* W-doped (20-21)[1-210] symmetric tilt GB in hcp Ru, substituting for Ru 1.3 Å from the boundary plane, one solute atom per 0.72 nm²: r²SCAN (remark: this method missed its lab check) segregation energy ΔE_seg from a bulk Ru substitutional site (negative if bound) 0.03 eV